Simulation summary

Compound; Space group; System; Method; Remark; Substitution energy [eV]
Ti3HfCN3; P4/mmm; S on the N site (next to 6 Ti), 1 in 12; PET-MAD-S 1.6 (machine-learned potential); -; 1.42
CaF2-type AuIn2; -; Pd on the Au site, 1 in 8; MACE-MPA-0 (machine-learned potential); -; -0.54
AsSbSeTe2; C2; I substituting for Se (next to 2 As and 4 Sb), 1 in 6; PBE; -; 0.08
ordered SnS0.5Se1.5; P3m1; N on the S site, 1 in 4; PBEsol+D3(BJ); doubtful: it includes the strain energy of another functional's geometry; 2.70
ordered Mg0.375Zn0.625O; Pm; F on the O site (site 2 of 8), 1 in 16; SevenNet-0 (machine-learned potential); -; 0.33
Ti3SeS2; P-6m2; Hf on the Ti site (next to 3 S and 3 Se), 1 in 12; AM05; doubtful: it includes the strain energy of another functional's geometry; 0.09
ordered Sn0.125Si0.375Ge0.5; P3m1; Al on the Sn site, 1 in 4; PBEsol; -; -0.22
TiSn3Se8; P-3m1; Bi on the Sn site (site 2 of 2), 1 in 9; LDA; -; 0.90
copper niobium selenide; P-42m; Sb on the Nb site, under -3% of biaxial strain in the (001) plane (on the ordered crystal's own axes), 1 in 4; MACE-MPA-0 (machine-learned potential); -; 3.95
HfZrMo4; F-43m; Sc substituting for Zr, 1 in 4; PET-OMAD-S (machine-learned potential); -; 0.26
Ga4Al4As3Sb5; P1; Hg substituting for Ga (site 1 of 4), 1 in 8; PBE; -; 0.88
RuGe; Pm-3m; Pt on the Ru site, 1 in 16; PBEsol; doubtful; 0.27